Simulation summary

the homogeneous gas-phase protolytic reaction between NbH₃F₂ and H₂ producing NbH₄F and HF was studied in ωB97X-D3(BJ), where its R_Nb–F (reacting bond in reactant 1) equals 1.85 Å, its MBO(Nb–F) for the reacting bond in the first reactant equals 0.96, its q_Hirshfeld(Nb) in the first reactant equals 0.81 e, its length of the H-H bond of the second reactant that undergoes reaction equals 0.76 Å and its Mayer bond index of the reacting H–H bond of the second reactant equals 1.00.
Within transition-state theory on rev-vdW-DF2//r2SCAN+rVV10, the reaction Ga(CH3)2* → GaCH3* + CH3* (decomposition of an adsorbed fragment; the group's CH3 moves to a surface Si atom that is three or more bonds from its site, and its Ga atom bonds to a surface Si atom that is two bonds from its site) at the two atoms of one dimer (Si-Ga(CH3)2 and Si-CH3) on otherwise clean Si(001)-2×1 (2.36 nm² cell) (remark: r2SCAN+rVV10 missed its lab check on barriers; a state with two lone dangling bonds may have a lower, spin-polarized form; the reference surface relaxed to a lower form) is found to have a decadic logarithm of the kinetic constant for passing over the barrier, k in s⁻¹, at 400 °C of 10.8, a decadic logarithm of the kinetic constant for passing over the barrier, k in s⁻¹, at 600 °C of 11.1, a decadic logarithm of the kinetic constant for passing over the barrier, k in s⁻¹, at 800 °C of 11.3 and a decadic logarithm of the kinetic constant for passing over the barrier, k in s⁻¹, at 1000 °C of 11.4.
The (Hf_Ga + Va_O) complex in β-gallium(III) oxide (6 O around the Ga site (mean 2.00 Å) and 3 Ga around the O site (mean 1.87 Å), M = 1 μ_B for charge +2, 0 μ_B for charge +1, charge +2 in its metastable form) was studied in HISS + one-dimensional multiphonon theory with HSE06 coupling (remark: one charge is never the lowest (negative U); the pair isn't bound at some charges; other routes probably dominate; such values missed their lab check badly, and real capture can be far faster), where its direct multiphonon-emission cross section for conduction-band electron capture at 300 K, q = +2 equals 4.3e-17 cm².
Within r2SCAN+rVV10//rev-vdW-DF2, Ir(acac)(CO)₂* = Ir(acac)(CO)* + CO* on Al-covered Ir(111), 11.2 Al per nm² (1.61 nm² cell, acac: acetylacetonate) (remark: the same calculation in rev-vdW-DF2 missed its lab check on clean surfaces' barriers; the surface itself rearranges; a bond is so stretched that an adsorbate may be little more than its pieces; the layer rearranges into a higher form than its reference, and a lower one may exist; it may split as it lands; the search may have missed a lower arrangement of the layer; a lower path, on which other bonds change too, may exist; DFT didn't follow the whole path) is found to have an energy barrier for the surface reaction from the adsorbed initial state of 0.70 eV.
Hf on Zr's site next to Ti on Zr's site in monoclinic ZrO2 (P21/c) (charge -2, spin 1, about C1 symmetry, nucleus: O with 2 Zr at 1.98 to 2.06 Å and 1 Ti at 2.15 Å, 2.15 Å from the atom with the most spin) was studied in hybrid DFT (HSE06), where its p-projected spin magnetization within the atom's PAW sphere equals -0.004 electrons.
a single Bi adatom on bare InAs(110) was studied in DFT-PBEsol (remark: the same calculation in r2SCAN+rVV10 missed its lab check on barriers), where its E_a for hopping along the second-fastest diffusion direction equals 0.973 eV.
Within HISS, the (V_O + S) complex near the SiO₂/Si₀.₇₅Ge₀.₂₅(001) interface with Si₀.₇₅Ge₀.₂₅ coherently strained to Si (d_int = 0.3 Å (in Si₀.₇₅Ge₀.₂₅, from interface #1)) (remark: one site in one model; shallow levels aren't counted) is found to have a stable charge from the valence band maximum to the conduction band minimum of Si₀.₇₅Ge₀.₂₅ of 0.00 e.
the reactant complex of the gas-phase oxidative addition Ru(Me-amd)2(CO) + CH3OH → RuH(Me-amd)2(CH3O)(CO) (singlet; Me-amd: N,N'-dimethylacetamidinate) was studied in PBE0-D3(BJ)//ωB97X-D3(BJ) (remark: not checked against measurements), where its enthalpy at 298 K with respect to the infinitely separated reactants equals -75.2 kJ/mol.